Calculated properties

crystal & space group & method & N(E$_{F}$) with SOC [per eV per atom] & cohesive energy with SOC [eV per atom] \\
\hline
Ir5ZnAl4 & P4/mmm & r²SCAN & 0.12 & 5.67 \\